Calculated properties

Formula & Space group & Case & Method & Remark & Result \\
\hline
wurtzite ZnO & P63mc & S on O's site next to interstitial Zn, charge +2, atom: Zn with 5 O at 2.01 to 2.51 Å, 1 S at 2.40 Å and 6 Zn at 2.46 to 2.69 Å, part of the defect & r²SCAN & - & Bader charge of Zn (ground state) 1.17 e; change in the Bader charge of Zn (from the perfect crystal) -0.10 e \\
bare a-InGaZnO$_4$ surface & - & surface Zn atom (bonded to 4 O; 1.6 Å below the adsorbate-free surface's top heavy atom) beside reacted Ta(NMe2)5 (split into C8H24N4Ta (on Ga and O) and C2H6N (on Ga)), coverage 0.86 per nm² & r2SCAN on r2SCAN+rVV10 geometries & one small patch, and a learned potential made the glass; other products may be lower & Bader charge of Zn (ground state) 1.32 e; Bader charge of Zn (with the core hole, counting its charge) 1.90 e \\